DFT results

[vdW-DF] NaLi₂Ba₃SbBi₂ (space group Ima2, orthorhombic): electron effective mass = 0.27 electron masses
[optB88-vdW] CsGeO₆Cl (space group P312, trigonal), ε_[11-20] = -1.6%, uniaxial: electron effective mass = 0.67 electron masses
[GLLB-SC] AlGaP₂ (space group P3m1, trigonal), (0001) biaxial strain, ε∥ = +2%, ε⊥ = 0: electron effective mass = 0.17 electron masses
[GAM] Bi3Se3O2 (space group I4/mmm): electron effective mass = 0.19 electron masses
[revTPSS] La2TiN2S2 (space group I4/mmm) (remark: doubtful): electron effective mass = 0.20 electron masses
[GGA-PBEsol] CuYS₂ (space group R-3m, rhombohedral): electron effective mass = 0.63 electron masses
[HSE12s] VCu₃SSe₃ (space group R3m, rhombohedral): electron effective mass = 2.23 electron masses
[LAK] YGaIn₄N₆ (space group P3, trigonal): electron effective mass = 0.16 electron masses